First-principles data

a-InZnO (In:Zn = 1:2), In atom (neighbours O at 2.08, 2.10, 2.11 and 2.16 Å; H at 1.83 Å; nearest metal Zn at 2.85 Å; 1.83 Å from the defect) at interstitial H (charge -1; as H on metal; nearest metals In at 1.8 Å, Zn at 1.9 Å, Zn at 2.1 Å, In at 2.9 Å and In at 2.9 Å) | r2SCAN meta-GGA (remark: such values missed their lab check, which had only other elements; a learned potential made the glass; usually not the lowest form at this charge) | ¹¹⁵In quadrupolar coupling constant C_Q 234 MHz | EFG asymmetry parameter η 0.29
m-ZrO$_2$(010) with TiN(001) top and bottom electrodes and 5.5 additional O atoms per nm², O atom (bonded to 2 Ti at 1.94 to 2.07 Å and 1 Zr at 2.01 Å; 2.7 Å from the defect's centre; 1.7 Å into the monoclinic ZrO2(010) from the electrode's outer plane) at F on O's site (2.0 Å into the monoclinic ZrO2(010) from the electrode's outer plane) in a stack | r2SCAN meta-GGA (remark: one small model of the interface) | ground-state Bader charge of O -1.18 e | increase in electron population on the core-hole atom from states within about 1 eV of the Fermi energy 0.00